First-principles data

crystal & symmetry & case & theory & remark & result \\
\hline
bare (110) face of tungsten & - & bis(cyclopentadienyl)dihydridomolybdenum adsorbed on a full inhibitor layer of (dimethylamino)trimethylsilane (bound by SiMe3(NMe2) → SiC5H14N* + ½ H2; 2.0 per nm²), 1.48 nm² periodic slab, gas held at 10 Pa & transition-state theory on r²SCAN+rVV10 & not checked against measurements; with estimated vibrations & log10 of the equilibrium fractional coverage by the intact molecule, ignoring reactions (250 °C) -8.0 \\
gas-phase dissociative electron attachment e⁻ + BuPO3H2 → CH2CH2P(O)(OH)2 + C2H5⁻ & - & parent molecule: butylphosphonic acid & r²SCAN-D4//ωB97X-D3(BJ) & not checked against measurements & thermochemical threshold energy at 0 K 3.77 eV \\
CoSi$_2$(001)/Pca2_1-Hf$_{0.5}$Zr$_{0.5}$O$_2$(001)/CoSi$_2$(001) junction in short circuit with Co termination of both electrodes & - & film: 8 cation layers of ordered alloy, electrodes: fluorite-type CoSi$_2$ strained to film, model: abrupt and single-domain, polarization reference: cubic fluorite & PBEsol with a finer k-mesh on r²SCAN+rVV10 geometries & the same calculation in HSE06 missed its lab check; the electrode is strained by up to 5.1% & electron barrier (interface that the polarization points away from) 1.39 eV; electron barrier (interface that the polarization points toward) 2.44 eV; hole barrier (interface that the polarization points away from) 2.67 eV; hole barrier (interface that the polarization points toward) 1.62 eV \\
NiSi & Pnma, No. 62 & F$_\text{i}$ migration, on the way F takes a site of Si and pushes that atom out, at the highest saddle for diffusion along [010], F next to 2 Si and 2 Ni & DFT (r2SCAN) & - & vibrational energy ħω of F in the fixed host (lower of two modes across the path) 22 meV; vibrational energy ħω of F in the fixed host (higher of two modes across the path) 47 meV \\
film of HfO$_2$ on SiO$_2$-covered Si(001) & - & Si atom (bonded to 3 O at 1.63 to 1.65 Å and 1 Si at 2.41 Å; 1.4 Å from the defect's centre; 1.4 Å into the amorphous SiO2 from the SiO2/HfO2 interface nearest the channel's upper face) at an O vacancy (charge 0; 2.7 Å into the amorphous SiO2 from the SiO2/HfO2 interface nearest the channel's upper face) in a stack & r²SCAN ΔSCF on HSE06 geometries & atoms' shifts narrowly missed their lab check; one small model of the interface; the frozen core made Si's shifts 12% too large in test molecules; includes this model's interface dipole & core-level Si 2p binding-energy shift (relative to the mean line inside the Si without the defect) 2.87 eV \\
aqueous half-reaction [RuO3(OH)(H2O)] + e⁻ ⇌ [RuO3(OH)(H2O)]⁻ & - & - & ωB97M-V/SMD//B3LYP-D4 with no outer waters and a literature proton hydration energy & this method missed its lab check; the method's mean absolute error on like measurements is 0.49 V & standard reduction potential vs SHE 1.56 V \\
gaseous MoO2Cl(NEt2)⁻ & - & doublet, anion of: chloro(diethylamido)dioxomolybdenum & ωB97X-D3(BJ) & - & zero-point energy 3.980 eV \\
dissociation of adsorbed Si$_2$ into 2 Si adatoms on the Al-terminated Al$_3$Ta(110) surface & - & - & harmonic transition-state theory on rev-vdW-DF2 & this method missed its lab check on barriers & log10 of the forward rate constant in s⁻¹ (200 °C) 5.4; log10 of the forward rate constant in s⁻¹ (300 °C) 6.7; log10 of the forward rate constant in s⁻¹ (400 °C) 7.6; log10 of the backward rate constant in s⁻¹ (300 °C, per site at unit coverages) 12.2 \\
transfer of CH$_2$CHCH$_2$ from adsorbed Co(CH$_2$CHCH$_2$) to the Co/Si-terminated CoSi(100) surface, leaving Co* & - & - & rev-vdW-DF2 & DFT didn't follow the whole path & Co-C distance in the transition state (breaking bond) 3.56 Å; magnitude of the transition state's imaginary frequency (rigid slab) 63 cm-1; net Bader charge on the adsorbate in the transition state -0.61 e; zero-point correction to the forward barrier 0.01 eV \\
amorphous SiO2 with 4.1 OH per nm² & - & band of the antisymmetric deformation of CH3 bonded to N (4 modes per cell) at the reacting site after the step O-H* + O-Hf(C5H5)(NMe2)2* → (O)2Hf(C5H5)(NMe2)* + HNMe2 (earlier: HfCp(NMe2)3 binds at O-H and loses NMe2 as HNMe2), 1.5 nm² cell & r²SCAN+rVV10 & such values missed their lab check in r2SCAN+rVV10; one small patch, and a learned potential made the glass; the product may have lower forms & harmonic wavenumber of the band's lowest mode 1469 cm-1; harmonic wavenumber of the band's highest mode 1510 cm-1; harmonic wavenumber (as seen by a field normal to the surface) 1504 cm-1; harmonic wavenumber (as seen by a field parallel to the surface) 1486 cm-1 \\
reaction SiBr* + H* → HBr* + Si* on Si-terminated TaSi$_2$(10$\bar{1}$2) & - & - & rev-vdW-DF2 & not checked against measurements & reaction energy (each species adsorbed separately) 1.39 eV \\
dissociative electron attachment to gas-phase ZrClBr$_3$ yielding ZrClBr$_2$⁻ + Br & - & - & CCSD(T)//ωB97X-D3(BJ) & not checked against measurements; a ground state's spin is unsure & thermochemical threshold energy at 0 K 2.76 eV \\